Computed values

Crystal	Space group	System	Theory	50% thermal conductivity accumulation frequency at 100 nm grain size [cm-1]	90% thermal conductivity accumulation frequency at 100 nm grain size [cm-1]
BaPb2BrF5	P4/nmm	at 300 K	DFT (r2SCAN)	39	174
V2OF4	C2/c	T = 600 K	r²SCAN+U	83	275
MnInGaO4	Imma	T = 300 K	r²SCAN+U	91	234
farringtonite-type Co3(PO4)2	-	T = 600 K	r²SCAN+U	68	193
BiCrSnO6	P42nm	T = 600 K	r²SCAN+U	87	225
YbMoO4Cl	P-1	T = 600 K	DFT (r2SCAN)	48	231
Rb2FeF5	Pnma	T = 300 K	r²SCAN+U	43	239
SrCaMgP2	Cmc21	T = 300 K	r²SCAN+rVV10	69	217
Rb2MnP2S6	P21/c	T = 300 K	r²SCAN+rVV10	41	177
Sr3NF3	Pm-3m	at 300 K	DFT (r2SCAN)	93	318
NaInW2O8	P2/c	T = 600 K	DFT (r2SCAN)	63	317
BaY2GeN4	Cmcm	T = 300 K	DFT (r2SCAN)	102	288